Crystal, Symmetry, System, Theory, Remark, Result
BaPt3, R-3m, "(10-10) surface, 5.2 Å film", HSE06, -, "near-Fermi-level density of states (DOS, window half-width ≈ 0.2 eV) 0.445 states/eV per atom"
Ag4CuAl3, "P2/m, monoclinic", "(110) slab, 7.4 Å film", LDA, -, "near-Fermi-level density of states (DOS, window half-width ≈ 0.2 eV) 0.347 states/eV per atom"
MgIrCoAl, "F-43m, cubic", "(110) slab, 8.4 Å film", HSE06, -, "near-Fermi-level density of states (DOS, window half-width ≈ 0.2 eV) 0.261 states/eV per atom; near-EF spin polarization -16.60 %; largest atomic spin magnetic moment 1.876 μB"
PdCuSn2, "P-3m1, trigonal", "(11-20) slab, 4.1 Å film", HSE06, doubtful, "near-Fermi-level density of states (DOS, window half-width ≈ 0.2 eV) 0.355 states/eV per atom"
TiVW, "P4/nmm, tetragonal", -, LDA, -, "near-Fermi-level density of states (DOS, window half-width ≈ 0.2 eV) 1.504 states/eV per atom"
FeCo3, "P-3m1, trigonal", -, PBEsol, -, "near-Fermi-level density of states (DOS, window half-width ≈ 0.2 eV) 1.101 states/eV per atom; near-EF spin polarization -20.74 %; arithmetic mean of the Voigt and Reuss shear moduli 134.6 GPa; E_Hill 342.8 GPa; elastic modulus C11 447.7 GPa; elastic modulus C12 186.6 GPa"
BaCuO2, "P3121, trigonal", "(10-10) slab, 11.4 Å film", r²SCAN, -, "near-Fermi-level density of states (DOS, window half-width ≈ 0.2 eV) 0.444 states/eV per atom"
HfFeGe, "I4/mmm, tetragonal", "(001) slab, 19.7 Å film", optB86b-vdW, -, "near-Fermi-level density of states (DOS, window half-width ≈ 0.2 eV) 0.716 states/eV per atom; near-EF spin polarization 3.33 %; largest atomic spin magnetic moment 1.928 μB"
Ni2HfGe2, "I4/mmm, tetragonal", "(100) slab, 5.7 Å film", HISS, doubtful, "near-Fermi-level density of states (DOS, window half-width ≈ 0.2 eV) 0.427 states/eV per atom"
WMo2Ge6, Immm, "(010) surface, 16.4 Å film", MS1, -, "near-Fermi-level density of states (DOS, window half-width ≈ 0.2 eV) 0.471 states/eV per atom"
CoNiCu2, P-6m2, "(11-20) surface, 7.4 Å film", r²SCAN, -, "near-Fermi-level density of states (DOS, window half-width ≈ 0.2 eV) 0.672 states/eV per atom; near-EF spin polarization -48.95 %; largest atomic spin magnetic moment 2.088 μB"
La5P4As, -, "(001)-oriented film, about 11 Å thick ({110} on the underlying cubic axes)", r²SCAN, -, "near-Fermi-level density of states (DOS, window half-width ≈ 0.2 eV) 0.242 states/eV per atom"
MgAlB4, "P6/mmm, hexagonal", "(11-20) slab, 9.1 Å film", r²SCAN, -, "near-Fermi-level density of states (DOS, window half-width ≈ 0.2 eV) 0.190 states/eV per atom"
ZrPtZnIn, "F-43m, cubic", "(110) slab, 6.9 Å film", HSE06, -, "near-Fermi-level density of states (DOS, window half-width ≈ 0.2 eV) 0.487 states/eV per atom"
Rh4Pt, "I4/m, tetragonal", "(100) slab, 9.0 Å film", r2SCAN+SOC, -, "near-Fermi-level density of states (DOS, window half-width ≈ 0.2 eV) 1.478 states/eV per atom"
Heusler ScPd2Al, "Fm-3m, cubic", -, r²SCAN, -, "near-Fermi-level density of states (DOS, window half-width ≈ 0.2 eV) 0.452 states/eV per atom; average electron speed at the Fermi level 6.748 10⁵ m/s"
Pd2Al, I4/mmm, "(100) surface, 13.2 Å film", r2SCAN-L, doubtful, "near-Fermi-level density of states (DOS, window half-width ≈ 0.2 eV) 0.398 states/eV per atom"
MgLaAgSi2, "I-4m2, tetragonal", "(100) slab, 8.5 Å film", r²SCAN, -, "near-Fermi-level density of states (DOS, window half-width ≈ 0.2 eV) 0.552 states/eV per atom"
Mn2Rh3Ge, -, "(010)-oriented film, about 13 Å thick (on the ordered crystal's own axes), with Fe for the outermost Mn", PBEsol, -, "near-Fermi-level density of states (DOS, window half-width ≈ 0.2 eV) 0.590 states/eV per atom; near-EF spin polarization 17.46 %; largest atomic spin magnetic moment 3.683 μB"
Ru2Ni3Al5, "Cmmm, orthorhombic", "(100) slab, 8.1 Å film", HISS, -, "near-Fermi-level density of states (DOS, window half-width ≈ 0.2 eV) 0.322 states/eV per atom"
Fe4CoSi, -, "(101)-oriented film, about 11 Å thick (on the ordered crystal's own axes), with Ni for the outermost Fe", HSE06, -, "near-Fermi-level density of states (DOS, window half-width ≈ 0.2 eV) 0.238 states/eV per atom; near-EF spin polarization -13.61 %; largest atomic spin magnetic moment 3.143 μB"
Ti4Al, "Imma, orthorhombic", "(100) slab, 8.8 Å film", mBEEF, -, "near-Fermi-level density of states (DOS, window half-width ≈ 0.2 eV) 1.573 states/eV per atom"
FePt3Ni4, Immm, "(010) surface, 5.6 Å film", PBEsol, -, "near-Fermi-level density of states (DOS, window half-width ≈ 0.2 eV) 1.488 states/eV per atom; largest atomic spin magnetic moment 3.248 μB"
Sc3Rh2In3, P-62m, "(10-10) surface, 6.4 Å film", r²SCAN, -, "near-Fermi-level density of states (DOS, window half-width ≈ 0.2 eV) 0.815 states/eV per atom"